Calculated properties

At the PET-OMat-S (machine-learned potential) level, Al3Ru2 [P-3m1] shows a formation energy of -0.42 eV per atom.
According to PBEsol, ZrPtPdZn [F-43m] has a density of states within about 0.2 eV of the Fermi level of 0.587 states/eV per atom, a mean Fermi velocity of 4.947 10⁵ m/s, an elastic constant C11 of 176.3 GPa, an elastic constant C12 of 176.1 GPa, an elastic constant C44 of 41.41 GPa and a Drude plasma energy (mean over directions) of 4.919 eV.
At the WC level, MgZnCdSe2Te [Cm] shows an energy of mixing from MgZn2Se2Te and MgCd2Se2Te in the P3m1 structure of 0.018 meV/atom.
According to rigid-ion Morse (force field), Sr3Ti2ZrO9 [P-3m1] has a volume of 12.8 Å³ per atom.
According to r2SCAN, HfPdAgSn [F-43m] has a computed band gap of 0.00 eV.
At the PET-OMAD-S (machine-learned potential) level, KScTe2 [P-3m1] shows a formation energy of -1.24 eV per atom.
At the PET-MAD-S 1.6 (machine-learned potential) level, Sn3SeTeS [C2] (remark: doubtful: the cells may differ in a second way, such as a distortion that only some of them made, so their differences needn't come from the stated change) shows a volume of 28.8 Å³ per atom.
At the PBEsol level, WMoN [C2/m] shows a volume of 11.8 Å³ per atom.